First-principles data

## Pd (Fm-3m), P trapped at a vacancy, equilibrium vacancies, 1 bar P2, compound formation excluded
r2SCAN+rVV10 on rescaled r2SCAN geometries results
remark: not checked against measurements; run without spin, though r2SCAN would give the crystal moments; beyond the dilute limit, so only a formal value
base-10 logarithm of the solid solubility of phosphorus at 100 °C in atoms per matrix atom: 25.3
base-10 logarithm of the solid solubility of phosphorus at 400 °C in atoms per matrix atom: 12.7
base-10 logarithm of the solid solubility of phosphorus at 800 °C in atoms per matrix atom: 6.9

## AlCo (Pm-3m), interstitial P atom, p(PH3) = p(H2) = 1 bar, assuming no compound formation
r²SCAN results
remark: not checked against measurements; run without spin, though r2SCAN would give the crystal moments; the small cell strains the interstitial, raising its energy
base-10 logarithm of the solid solubility of phosphorus at 100 °C in atoms per matrix atom: -83.7
base-10 logarithm of the solid solubility of phosphorus at 400 °C in atoms per matrix atom: -45.8
base-10 logarithm of the solid solubility of phosphorus at 800 °C in atoms per matrix atom: -28.1

## AlNi3 (Pm-3m), interstitial P atom, p(PH3) = p(H2) = 1 bar, assuming no compound formation
PBEsol on rescaled r2SCAN geometries results
remark: not checked against measurements; run without spin, though r2SCAN would give the crystal moments; beyond the dilute limit, so only a formal value
base-10 logarithm of the solid solubility of phosphorus at 100 °C in atoms per matrix atom: -0.1
base-10 logarithm of the solid solubility of phosphorus at 400 °C in atoms per matrix atom: -0.2
base-10 logarithm of the solid solubility of phosphorus at 800 °C in atoms per matrix atom: -0.1

## NZr (Fm-3m), interstitial P atom, P on the N site with the host atom pushed off it, p(P2) = 1 bar, assuming no compound formation
PBEsol on rescaled r2SCAN geometries results
remark: not checked against measurements
base-10 logarithm of the solid solubility of phosphorus at 100 °C in atoms per matrix atom: -68.7
base-10 logarithm of the solid solubility of phosphorus at 400 °C in atoms per matrix atom: -40.1
base-10 logarithm of the solid solubility of phosphorus at 800 °C in atoms per matrix atom: -26.8

## Ni (Fm-3m), P trapped at a vacancy, 1 bar P2 atmosphere, ferromagnetic host with equilibrium vacancy content, ignoring any compound formation
PBEsol on rescaled RPBE geometries results
remark: not checked against measurements; beyond the dilute limit, so only a formal value
base-10 logarithm of the solid solubility of phosphorus at 100 °C in atoms per matrix atom: 29.8
base-10 logarithm of the solid solubility of phosphorus at 400 °C in atoms per matrix atom: 14.8
base-10 logarithm of the solid solubility of phosphorus at 800 °C in atoms per matrix atom: 7.9